[DD-PBE0 on HSE06 geometries] wurtzite GaN (space group P63mc), interstitial Ni, charge +2, spin 1, about C3v symmetry, nucleus: Ga with 4 N at 1.93 to 2.01 Å, 4.07 Å from the atom with the most spin, mean of 3 alike: ⁶⁹Ga quadrupole coupling constant = 22.5 MHz, spin-up minus spin-down electron count in the atom's Voronoi cell = 0.015 electrons